First-principles data

BaSrVSnO6 in P3m1, trigonal; MACE-MPA-0 (machine-learned potential); minimum optical phonon frequency ω_min at the Γ point (imaginary modes negative): -123.4 cm⁻¹